Relaxed structures from a DFT study of SiCl3N(CH3)2 adsorbed on Si-terminated HfSi(210) (axes b < c < a)

They can include metastable forms and reference structures, such as a clean host or a free molecule. Learned potentials proposed many of the starting structures, and made any amorphous part.

A slab (C2Cl3H6Hf24NSi25), relaxed in rev-vdW-DF2 with the first 20 atoms held:
61
Lattice="11.48 0 0 -4.7718 9.3161 0 0 0 25" pbc="T T F"
Si 0.788 1.233 6
Si 4.815 4.577 6
Si -1.598 5.891 6
Si 2.429 9.235 6
Hf 9.566 1.217 6.156
Hf 3.223 2.393 6.156
Hf 7.18 5.875 6.156
Hf 0.837 7.051 6.156
Hf 6.514 2.595 6.669
Hf 0.172 3.771 6.669
Hf 4.129 7.253 6.669
Hf -2.214 8.428 6.669
Si 4.923 0.411 6.825
Si 8.95 3.754 6.825
Si 2.537 5.069 6.825
Si 6.564 8.412 6.825
Si 2.329 3.303 8.543
Si 7.395 4.618 8.543
Si -0.057 7.961 8.543
Si 5.009 9.276 8.543
Hf 0.736 1.111 8.762
Hf 4.686 4.617 8.754
Hf -1.647 5.767 8.755
Hf 2.302 9.269 8.763
Hf 4.029 1.345 9.245
Hf 1.647 5.998 9.229
Hf 6.79 7.139 9.233
Hf 9.178 2.486 9.256
Si 0.076 3.759 9.345
Si -2.309 8.42 9.344
Si 6.453 2.531 9.355
Si 4.069 7.178 9.407
Hf 2.229 3.339 11.174
Hf 7.37 4.536 11.178
Hf -0.149 8.002 11.173
Hf 4.975 9.193 11.206
Si 4.938 3.342 11.338
Si -2.526 6.741 11.338
Si -0.154 2.076 11.366
Si 2.559 7.985 11.358
Hf 1.599 0.096 11.618
Hf 6.736 1.25 11.622
Hf -0.807 4.742 11.616
Hf 4.348 5.91 11.797
Si 1.568 5.856 12.011
Si 6.679 7.218 11.997
Si 3.994 1.201 12.067
Si 9.028 2.553 12.072
H 3.823 3.682 14.242
H 6.108 4.491 14.192
N 4.393 5.718 14.431
H 2.463 4.786 14.563
H 6.482 6.171 14.648
C 3.507 4.566 14.816
C 5.792 5.335 14.823
Cl 4.982 8.817 14.776
Cl 1.919 7.564 15.116
Si 3.903 7.175 15.326
H 3.599 4.347 15.894
H 5.828 5.029 15.882
Cl 4.253 6.865 17.331

A slab (C2Cl3H6Hf24NSi25), relaxed in rev-vdW-DF2 with the first 20 atoms held:
61
Lattice="11.48 0 0 -4.7718 9.3161 0 0 0 25" pbc="T T F"
Si 0.788 1.233 6
Si 4.815 4.577 6
Si -1.598 5.891 6
Si 2.429 9.235 6
Hf 9.566 1.217 6.156
Hf 3.223 2.393 6.156
Hf 7.18 5.875 6.156
Hf 0.837 7.051 6.156
Hf 6.514 2.595 6.669
Hf 0.172 3.771 6.669
Hf 4.129 7.253 6.669
Hf -2.214 8.428 6.669
Si 4.923 0.411 6.825
Si 8.95 3.754 6.825
Si 2.537 5.069 6.825
Si 6.564 8.412 6.825
Si 2.329 3.303 8.543
Si 7.395 4.618 8.543
Si -0.057 7.961 8.543
Si 5.009 9.276 8.543
Hf 0.738 1.108 8.76
Hf 4.688 4.612 8.762
Hf -1.648 5.769 8.758
Hf 2.301 9.276 8.751
Hf 4.031 1.339 9.232
Hf 9.174 2.48 9.232
Hf 1.645 6.002 9.242
Hf 6.792 7.142 9.248
Si 0.076 3.761 9.343
Si -2.311 8.417 9.344
Si 6.453 2.518 9.401
Si 4.068 7.193 9.358
Hf 2.238 3.345 11.176
Hf 7.363 4.544 11.18
Hf -0.154 7.998 11.171
Hf 4.979 9.195 11.227
Si 2.551 7.995 11.322
Si -0.144 2.085 11.353
Si 4.952 3.323 11.353
Si -2.531 6.736 11.354
Hf 1.581 0.084 11.616
Hf -0.785 4.759 11.613
Hf 4.353 5.9 11.616
Hf 6.748 1.251 11.8
Si 3.955 1.199 12.015
Si 9.045 2.588 11.987
Si 1.612 5.861 12.062
Si 6.661 7.183 12.053
H 0.324 9.013 14.173
N 6.723 1.035 14.387
H 1.896 8.205 14.397
Cl 4.846 9.044 14.362
H 4.866 2.048 14.494
H 6.286 3.123 14.585
C 1.275 9.051 14.722
C 5.876 2.159 14.912
Si 8.306 1.069 15.202
Cl 9.082 2.947 15.372
H 1.076 8.978 15.803
H 5.815 2.13 16.014
Cl 8.065 0.432 17.152

A slab (C2Cl3H6Hf24NSi25), relaxed in rev-vdW-DF2 with the first 20 atoms held:
61
Lattice="11.48 0 0 -4.7718 9.3161 0 0 0 25" pbc="T T F"
Si 0.788 1.233 6
Si 4.815 4.577 6
Si -1.598 5.891 6
Si 2.429 9.235 6
Hf 9.566 1.217 6.156
Hf 3.223 2.393 6.156
Hf 7.18 5.875 6.156
Hf 0.837 7.051 6.156
Hf 6.514 2.595 6.669
Hf 0.172 3.771 6.669
Hf 4.129 7.253 6.669
Hf -2.214 8.428 6.669
Si 4.923 0.411 6.825
Si 8.95 3.754 6.825
Si 2.537 5.069 6.825
Si 6.564 8.412 6.825
Si 2.329 3.303 8.543
Si 7.395 4.618 8.543
Si -0.057 7.961 8.543
Si 5.009 9.276 8.543
Hf 0.736 1.111 8.759
Hf 4.685 4.616 8.758
Hf -1.649 5.767 8.756
Hf 2.3 9.274 8.762
Hf 4.029 1.345 9.242
Hf 1.643 5.999 9.234
Hf 6.788 7.14 9.242
Hf 9.175 2.486 9.254
Si 0.076 3.76 9.346
Si -2.31 8.419 9.344
Si 6.447 2.534 9.365
Si 4.063 7.187 9.381
Hf 2.233 3.341 11.179
Hf 7.364 4.536 11.19
Hf -0.152 7.996 11.172
Hf 4.98 9.192 11.196
Si -2.531 6.738 11.345
Si -0.151 2.077 11.358
Si 4.942 3.338 11.373
Si 2.557 7.987 11.364
Hf 1.592 0.09 11.618
Hf 6.739 1.245 11.643
Hf -0.804 4.745 11.618
Hf 4.353 5.916 11.704
Si 1.574 5.855 12.023
Si 6.674 7.21 12.029
Si 3.979 1.2 12.051
Si 9.036 2.554 12.062
H 6.2 0.419 13.975
Cl 4.281 5.853 14.533
H 7.832 0.932 14.587
H 0.529 7.556 14.601
C 6.912 0.391 14.838
Cl 5.394 9.012 15.049
N 2.411 8.32 15.177
C 1.208 7.539 15.471
Si 3.931 7.681 15.527
H 6.401 0.92 15.664
H 1.462 6.489 15.671
H 0.678 7.948 16.349
Cl 4.13 7.105 17.489

A slab (C2Cl3H6Hf24NSi25), relaxed in rev-vdW-DF2 with the first 20 atoms held:
61
Lattice="11.48 0 0 -4.7718 9.3161 0 0 0 25" pbc="T T F"
Si 0.788 1.233 6
Si 4.815 4.577 6
Si -1.598 5.891 6
Si 2.429 9.235 6
Hf 9.566 1.217 6.156
Hf 3.223 2.393 6.156
Hf 7.18 5.875 6.156
Hf 0.837 7.051 6.156
Hf 6.514 2.595 6.669
Hf 0.172 3.771 6.669
Hf 4.129 7.253 6.669
Hf -2.214 8.428 6.669
Si 4.923 0.411 6.825
Si 8.95 3.754 6.825
Si 2.537 5.069 6.825
Si 6.564 8.412 6.825
Si 2.329 3.303 8.543
Si 7.395 4.618 8.543
Si -0.057 7.961 8.543
Si 5.009 9.276 8.543
Hf 2.302 9.271 8.748
Hf 0.737 1.111 8.769
Hf 4.688 4.609 8.754
Hf -1.647 5.762 8.764
Hf 4.032 1.337 9.248
Hf 9.185 2.486 9.227
Hf 1.638 5.995 9.229
Hf 6.8 7.142 9.247
Si 4.067 7.181 9.345
Si -2.303 8.416 9.348
Si 6.454 2.529 9.354
Si 0.074 3.768 9.401
Hf 2.246 3.322 11.184
Hf 7.372 4.514 11.223
Hf -0.143 7.987 11.175
Hf 4.988 9.18 11.173
Si -2.53 6.716 11.33
Si 2.572 7.974 11.339
Si -0.139 2.067 11.364
Si 4.951 3.316 11.365
Hf 1.595 0.079 11.622
Hf 6.727 1.224 11.605
Hf 4.362 5.899 11.606
Hf -0.809 4.723 11.816
Si 9.034 2.484 11.985
Si 1.631 5.846 12.01
Si 6.652 7.216 12.044
Si 3.99 1.18 12.074
H -0.201 6.853 14.182
Cl 7.36 4.595 14.398
N -0.946 4.881 14.39
H -1.97 6.766 14.397
H 0.484 3.297 14.59
H 1.164 4.943 14.579
C -1.01 6.345 14.727
C 0.336 4.324 14.947
Si 9.174 4.05 15.19
Cl 9.453 2.033 15.308
H -0.881 6.508 15.809
H 0.333 4.343 16.051
Cl -2.39 4.682 17.155

A slab (C2Cl3H6Hf24NSi25), relaxed in rev-vdW-DF2 with the first 20 atoms held:
61
Lattice="11.48 0 0 -4.7718 9.3161 0 0 0 25" pbc="T T F"
Si 0.788 1.233 6
Si 4.815 4.577 6
Si -1.598 5.891 6
Si 2.429 9.235 6
Hf 9.566 1.217 6.156
Hf 3.223 2.393 6.156
Hf 7.18 5.875 6.156
Hf 0.837 7.051 6.156
Hf 6.514 2.595 6.669
Hf 0.172 3.771 6.669
Hf 4.129 7.253 6.669
Hf -2.214 8.428 6.669
Si 4.923 0.411 6.825
Si 8.95 3.754 6.825
Si 2.537 5.069 6.825
Si 6.564 8.412 6.825
Si 2.329 3.303 8.543
Si 7.395 4.618 8.543
Si -0.057 7.961 8.543
Si 5.009 9.276 8.543
Hf 0.736 1.11 8.764
Hf 4.686 4.618 8.751
Hf -1.646 5.766 8.756
Hf 2.303 9.269 8.759
Hf 4.028 1.343 9.246
Hf 1.648 5.998 9.23
Hf 6.789 7.136 9.226
Hf 9.18 2.485 9.254
Si 0.077 3.758 9.345
Si -2.31 8.419 9.345
Si 6.452 2.531 9.35
Si 4.07 7.179 9.406
Hf 2.232 3.341 11.177
Hf 7.374 4.537 11.172
Hf -0.147 8.004 11.178
Hf 4.977 9.186 11.222
Si 4.94 3.341 11.323
Si -2.519 6.739 11.341
Si -0.151 2.075 11.373
Si 2.561 7.98 11.35
Hf 1.603 0.097 11.617
Hf 6.734 1.249 11.61
Hf -0.802 4.74 11.617
Hf 4.367 5.911 11.799
Si 1.572 5.86 12.009
Si 6.684 7.203 11.98
Si 3.997 1.205 12.069
Si 9.026 2.557 12.063
H 4.773 3.692 14.308
H 6.29 4.628 14.339
H 2.648 4.742 14.451
N 4.49 5.784 14.467
Cl 4.517 8.962 14.465
C 5.284 4.549 14.769
H 2.492 6.466 14.851
C 3.107 5.569 15.007
Cl 7.257 7.142 15.311
Si 5.217 7.203 15.261
H 5.356 4.379 15.859
H 3.137 5.321 16.08
Cl 4.654 7.232 17.246
